clean Cu(111) compared with amorphous InGaZnO4 with an OH density of 6.9 nm⁻², initial uptake of (cyclopentadienyl)tris(dimethylamido)hafnium with no inhibitor, under 10 Pa of precursor / transition-state theory on optB88-vdW//r2SCAN+rVV10 (no better than guessing on published processes) (remark: r2SCAN+rVV10 missed its lab check on sticking probabilities; first steps on ideal surfaces, not a film's selectivity; one patch of a glass that a learned potential made; the slab has a lower form; this approach missed its lab check on selectivity; uptake on Cu(111) may be too high; uptake on InGaZnO4 may be too high) / log10 of the uptake rate ratio of Cu(111) to InGaZnO4 at 150 °C: -0.1 / log10 of the uptake rate ratio of Cu(111) to InGaZnO4 at 250 °C: -0.8 / log10 of the uptake rate ratio of Cu(111) to InGaZnO4 at 350 °C: -1.6